Ti$_{4}$GaSn [P$\bar{6}$m2, hexagonal], under biaxial strain of -1.5% in the (11$\bar{2}$0) plane
functional: r2SCAN
strain perpendicular to the (11$\bar{2}$0) plane: 1.043 %

Mg2Hg2Se3Te [R3m], +2% biaxial strain in the (11-20) plane
functional: r2SCAN
strain perpendicular to the (11$\bar{2}$0) plane: -1.806 %

ordered ZnS$_{0.5}$Te$_{0.5}$ [P3m1, trigonal], under biaxial strain of +2.4% in the (11$\bar{2}$0) plane
functional: HSE06
strain perpendicular to the (11$\bar{2}$0) plane: -1.629 %

YFI2 [P63/mmc], -1.5% biaxial strain in the (11-20) plane
functional: HSE06+D3
strain perpendicular to the (11$\bar{2}$0) plane: 0.748 %

Zr$_{2}$InN [P6$_{3}$/mmc, hexagonal], under biaxial strain of -1% in the (11$\bar{2}$0) plane
functional: r2SCAN
strain perpendicular to the (11$\bar{2}$0) plane: 0.719 %

Cd$_{2}$Zn$_{3}$SSe$_{4}$ [R3m, rhombohedral], under biaxial strain of -3% in the (11$\bar{2}$0) plane
functional: HSE06
strain perpendicular to the (11$\bar{2}$0) plane: 2.764 %

Sn$_{2}$GeSe$_{3}$ [P3m1, trigonal], under biaxial strain of -0.8% in the (11$\bar{2}$0) plane
functional: PBEsol
strain perpendicular to the (11$\bar{2}$0) plane: 0.473 %

Ca$_{4}$N$_{2}$ClI [R$\bar{3}$m, rhombohedral], under biaxial strain of -1.2% in the (11$\bar{2}$0) plane
functional: HSE06
strain perpendicular to the (11$\bar{2}$0) plane: 0.606 %

Ni$_{2}$In$_{3}$ [P$\bar{3}$m1, trigonal], under biaxial strain of -1% in the (11$\bar{2}$0) plane
functional: r2SCAN
strain perpendicular to the (11$\bar{2}$0) plane: 0.866 %

2H-CuAlO2 [P63/mmc], +1% biaxial strain in the (11-20) plane
functional: r2SCAN
strain perpendicular to the (11$\bar{2}$0) plane: -0.511 %

InBiO$_{2}$ [P6$_{3}$/mmc, hexagonal], under biaxial strain of -3.6% in the (11$\bar{2}$0) plane
functional: r2SCAN
strain perpendicular to the (11$\bar{2}$0) plane: 3.653 %